crystal; symmetry; case; functional; remark; result; measured
ordered Sc₀.₅Al₀.₅N(112̄0); P3m1, no. 156; 10.0 Å slab; HSE06; -; E_vac − E_CBM 1.7 eV; -
CoNiCu; Imm2; -; PBEsol; doubtful: it includes the strain energy of another functional's geometry; heat of formation 0.1 eV per atom; -
NiAs-type PtPb; -; -; PBEsol; -; electronic density of states near the Fermi level (within about 0.4 eV) 0.452 states/eV per atom; -
Fe4Co3Pd; Im-3m; neutral Co-on-Pd antisite, 32-atom cell; optB86b-vdW; -; "electronic density of states near the Fermi level (within about 0.4 eV) 0.927 states/eV per atom; spin polarization near E_F -65.01 %; total spin moment m_s of the cell 66.77 μB; largest local magnetic moment (spin contribution) 2.692 μB"; -
germanium; -; neutral Cu interstitial (Cuᵢ), pure-element reservoirs, 32-atom supercell; PBE; doubtful; defect formation energy 1.6 eV; -
HfTa₂Ge₂Si₄; C222, no. 21; -; PBEsol; -; lowest q = 0 optical phonon frequency ν_opt (minus sign if imaginary) 85.80 cm-1; -
TiNiGe; Pnma, no. 62; neutral Ge-site vacancy (VGe), 24-atom supercell; PBEsol; -; "average outward relaxation of the first-neighbor shell around the defect -0.126 Å; maximum host-atom displacement 0.197 Å"; -
TiNi₂AuZn₂(110); P4mm, no. 99; 6.3 Å slab; r2SCAN+rVV10; -; electronic density of states near the Fermi level (within about 0.2 eV) 0.563 states/eV per atom; -
L10 PdHg; -; In substituting for Hg (InHg), 1 out of 16; MACE-MPA-0 (machine-learned potential); -; substitution energy E_sub -0.8 eV; -
ordered W₀.₅Mo₀.₅Te₂; Pmn2₁, no. 31; sheet, 1L; r2SCAN+D3(BJ); -; "mean distance to the closest neighbouring atom 2.738 Å; vertical distance between the top and bottom atoms 4.130 Å; cell length a 3.478 Å; unit cell dimension b 6.296 Å"; -
ordered Si₁.₅Ge₁.₅N₄; R3̄m, no. 166; -; PET-OMAD-S (machine-learned potential); -; K_0 269 GPa; -
VPtNi; Imm2; -; RPBE; -; "electronic density of states near the Fermi level (within about 0.2 eV) 0.836 states/eV per atom; average v_F 3.478 10⁵ m/s"; -
ordered Sn₀.₂₅Si₀.₇₅(112̄0); P3m1, no. 156; H-capped slab of thickness 6.1 Å; PBE; -; E_vac − E_CBM 3.1 eV; -
LiZnPS4; I-4; (100) surface, 5.7 Å film; PBEsol; -; E_vac − E_CBM 3.7 eV; -
Li9Bi2Sb; Immm; (001) surface, 14.0 Å film; r2SCAN+D3(BJ); -; E_vac − E_CBM 2.8 eV; -
4H-elemental silver; P6₃/mmc, no. 194; -; PBE+D3(BJ); -; "electronic density of states near the Fermi level (within about 0.2 eV) 0.272 states/eV per atom; average v_F 13.64 10⁵ m/s"; -
BaNbO₃; P6₃/mmc, no. 194; La substituting for Ba (LaBa) (site 1 of 2), 1 out of 6; revTPSS; -; electronic density of states near the Fermi level (within about 0.4 eV) 0.222 states/eV per atom; -
cubic diamond (carbon); -; (110) facet, H-capped slab of thickness 8.8 Å; non-SCC DFTB+LJ (tight binding); -; theoretical band gap E_g 8.2 eV; bulk C (diamond, Fd-3m): band gap = 5.4 eV (300 K)
TaAs2; C2/m; neutral As vacancy (5-fold site), 36-atom cell; PBE; -; theoretical energy separation between the highest filled and lowest empty states 0.000 eV; -
W₂MoReS₈; Pm, no. 6; sheet, 2 layers thick; PBE+D3(BJ); -; E_vac − E_F 4.1 eV; -
rock-salt indium(III) arsenide(001); Fm3̄m, no. 225; 8.5 Å slab; rSCAN; -; electronic density of states near the Fermi level (within about 0.2 eV) 0.559 states/eV per atom; -
D019 WCo₃; -; -; PBE; -; magnetization M 0.2 μB per atom; -
Zr₂Ti₂CrN₅(010); Immm, no. 71; 4.4 Å slab; SevenNet-0 (machine-learned potential); -; E_surf 1.2 J m⁻²; -
ordered Sn₀.₂₅Si₀.₇₅O₂; C2, no. 5; -; r2SCAN; -; theoretical band gap E_g 4.3 eV; -